Computed values

Crystal & Space group & System & Functional & Remark & Result \\
\hline
ordered In$_{0.125}$Al$_{0.875}$As$_{0.875}$P$_{0.125}$ & Cm, No. 8 & - & GLLB-SC & - & hole conductivity effective mass (directional harmonic mean) 0.322 mₑ \\
C$_{10}$H$_{10}$Cl$_4$N$_2$Pt & C2/m, No. 12 & at p = 1.5 GPa & LDA & doubtful & hole conductivity effective mass (directional harmonic mean) 4.259 mₑ \\
Ba2SrZr2SnO9 & P-3m1 & - & SCAN & - & hole conductivity effective mass (directional harmonic mean) 1.224 mₑ \\
GaBN$_2$ & P$\bar{6}$m2, No. 187 & - & TASK & doubtful & hole conductivity effective mass (directional harmonic mean) 0.502 mₑ \\
Li$_2$HgGeS$_2$Se$_2$ & Fmm2, No. 42 & biaxially strained by +2% in the (001) plane, cell otherwise fixed & SCAN+rVV10 & doubtful & hole conductivity effective mass (directional harmonic mean) 1.154 mₑ \\
CH$_4$N$_2$Se & P4/nmm, No. 129 & at p = 2 GPa & GLLB-SC & - & hole conductivity effective mass (directional harmonic mean) 1.781 mₑ \\
Pb$_2$Ti$_4$O$_9$F$_2$ & C2/m, No. 12 & under biaxial strain of -1% in the (010) plane & r2SCAN & - & hole conductivity effective mass (directional harmonic mean) 1.826 mₑ; total energy per atom referenced to zero strain 1.819 meV atom⁻¹; half-trace of the in-plane stress tensor (compression negative) -1.996 GPa \\
scheelite-type YVO$_4$ & - & under biaxial strain of -2.4% in the (100) plane & PBEsol & doubtful & hole conductivity effective mass (directional harmonic mean) 1.899 mₑ \\
RbIBr$_2$ & R$\bar{3}$m, No. 166 & +1.2% [0001] uniaxial strain & GLLB-SC & doubtful & hole conductivity effective mass (directional harmonic mean) 2.505 mₑ \\
GaAlSe$_3$ & Cmc2$_1$, No. 36 & +2% [001] uniaxial strain & r²SCAN+D3(BJ) & doubtful & hole conductivity effective mass (directional harmonic mean) 0.748 mₑ \\
InGaZnO$_4$ & R3m, No. 160 & under biaxial strain of -1.5% in the (11$\bar{2}$0) plane & PBEsol & doubtful & hole conductivity effective mass (directional harmonic mean) 1.068 mₑ \\
NaC$_9$H$_7$O$_7$ & P$\bar{1}$, No. 2 & -1% [001] uniaxial strain & LDA & doubtful & hole conductivity effective mass (directional harmonic mean) 2.736 mₑ \\
LaYO$_2$Te & I4mm, No. 107 & under biaxial strain of -0.8% in the (001) plane & BLYP & - & hole conductivity effective mass (directional harmonic mean) 0.503 mₑ \\
Cs$_2$CuAuCl$_2$Br$_4$ & I4/mmm, No. 139 & -2% [100] uniaxial strain & PBEsol & doubtful & hole conductivity effective mass (directional harmonic mean) 0.284 mₑ \\
orthorhombic perovskite BaTiO$_3$ & - & shear strain of +3% between the [010] and [100] directions & HSE06 & doubtful & hole conductivity effective mass (directional harmonic mean) 1.390 mₑ \\
Ga$_3$AlBAs$_5$ & R3m, No. 160 & - & r2SCAN & doubtful: the gap is so narrow that the bands may be inverted & hole conductivity effective mass (directional harmonic mean) 0.131 mₑ \\
BaAgBiTe3 & P21/m & - & PBEsol & - & hole conductivity effective mass (directional harmonic mean) 0.881 mₑ \\
KGaBr$_6$ & P1, No. 1 & -3% [001] uniaxial strain & r2SCAN & doubtful & hole conductivity effective mass (directional harmonic mean) 2.573 mₑ \\
C$_{18}$H$_{10}$Cl$_2$O$_2$S$_2$ & P$\bar{1}$, No. 2 & -1.2% [100] uniaxial strain & r²SCAN+D3(BJ) & doubtful & hole conductivity effective mass (directional harmonic mean) 8.217 mₑ \\
LaGeNbO6 & P-31c & - & PBEsol & doubtful & hole conductivity effective mass (directional harmonic mean) 2.163 mₑ \\
TiSiC$_2$ & P6$_3$mc, No. 186 & in the HfSiC$_2$ lattice & GLLB-SC & doubtful & hole conductivity effective mass (directional harmonic mean) 0.723 mₑ \\
MnC18N5H16O4 & P-1 & +3% uniaxial strain along [001] & LDA+U & doubtful & hole conductivity effective mass (directional harmonic mean) 2.178 mₑ \\
Cd$_3$Zn$_4$SSe$_6$ & Cm, No. 8 & - & PBEsol & - & hole conductivity effective mass (directional harmonic mean) 0.203 mₑ \\
Ca$_4$Bi$_2$O & I4/mmm, No. 139 & - & AM05 & - & hole conductivity effective mass (directional harmonic mean) 0.174 mₑ \\
K$_5$AgO$_2$Se & P4/mmm, No. 123 & -2% [001] uniaxial strain & r²SCAN+rVV10 & doubtful & hole conductivity effective mass (directional harmonic mean) 2.074 mₑ \\
Cu3ScAl2Se6 & C2 & - & r²SCAN+D3(BJ) & - & hole conductivity effective mass (directional harmonic mean) 0.626 mₑ \\
B$_7$N$_4$P$_3$ & I$\bar{4}$m2, No. 119 & +1% [100] uniaxial strain & GFN1-xTB (tight binding) & - & hole conductivity effective mass (directional harmonic mean) 0.524 mₑ; total energy per atom referenced to zero strain 1.331 meV atom⁻¹; applied uniaxial stress (σ > 0 for tension) 5.098 GPa \\
Ba$_2$Sr$_4$N$_3$H$_3$ & C2/m, No. 12 & under biaxial strain of +1.5% in the (010) plane & HSE06 & doubtful & hole conductivity effective mass (directional harmonic mean) 1.840 mₑ \\
AgCuCdSiS$_4$ & I$\bar{4}$, No. 82 & - & GAM & doubtful & hole conductivity effective mass (directional harmonic mean) 1.356 mₑ \\
AsOF & P21 & - & rVV10 & - & hole conductivity effective mass (directional harmonic mean) 1.788 mₑ \\
Cs$_5$AuO$_2$Te & P4/mmm, No. 123 & - & LAK & doubtful & hole conductivity effective mass (directional harmonic mean) 1.971 mₑ \\
TlPbBr$_3$ & Pnma, No. 62 & - & r2SCAN & - & hole conductivity effective mass (directional harmonic mean) 0.753 mₑ \\